First-principles data

- V2O2Te [No. 109], at 15 GPa: PBEsol net magnetic moment μ 0.0 μB/atom
- RuRhCo2 [No. 65], (001)-plane biaxial strain: +1.6%: RPBE net magnetic moment μ 0.6 μB/atom
- Sn2VSe3Te3 [P3m1]: PBE net magnetic moment μ 0.2 μB/atom
- Th2Co17 [No. 166], +3% strain along [11-20], no Poisson relaxation: PBEsol net magnetic moment μ 1.2 μB/atom; vs measured: unstrained Th2Co17 (Th2Zn17 type, R-3m): saturation moment per atom 1.27 μB (0 K)
- CdMn2SiO6 [No. 164]: PBEsol (remark: not the ground state) net magnetic moment μ 0.8 μB/atom
- ScMnCo [No. 38], (100)-plane biaxial strain: +2%: r²SCAN+rVV10 net magnetic moment μ 1.1 μB/atom
- CrNbTe4, 2D form: optB86b-vdW net magnetic moment μ 0.4 μB/atom
- Heusler Co2MnGa [Fm-3m]: LDA (VWN) net magnetic moment μ 1.0 μB/atom; vs measured: saturation moment per atom 1 μB (cubic Heusler)